## Pd2AgS3 (space group P-3m1), neutral Pd vacancy (6-fold site), 36-atom cell
DFT-r2SCAN results
average outward displacement of the defect's nearest neighbors: 0.169 Å
maximum host-atom displacement Δr_max: 0.172 Å